Simulation summary

crystal & symmetry & case & method & remark & G/A (ballistic) across (001) [×10¹⁵ S/m²] & G/A (ballistic) across (110) [×10¹⁵ S/m²] & G/A (ballistic) across (111) [×10¹⁵ S/m²] \\
\hline
Tl & Im-3m, no. 229 & geometry optimized at the r²SCAN level & HSE06 & the lattice has imaginary phonons at 295 K in one or more functionals & 0.757 & 0.804 & 0.762 \\